DFT results

MACE-MPA-0+D3(BJ) (machine-learned potential) predicts that WMoSSe3 (Pm) has a mean atomic volume of 20 Å^3/atom. PBEsol predicts that ordered Mg0.2Cd0.8S0.4Se0.6 (R3m) has a directionally averaged hole effective mass (harmonic mean) of 0.248 m0. PET-OMat-S (machine-learned potential) predicts that Y2Co3NiSi4 (C222) has a Hill shear modulus of 82.86 GPa, an E_VRH of 207.6 GPa, a Poisson's ratio (Hill) of 0.253, a v_L (polycrystal) of 6.501 km s⁻¹, a polycrystalline shear wave velocity of 3.739 km s⁻¹ and a Θ_D (elastic) of 504.3 K. PET-OMat-S (machine-learned potential) gives ScTi5N6 (C2/m) (at 4 GPa) a mean atomic volume of 10 Å^3/atom.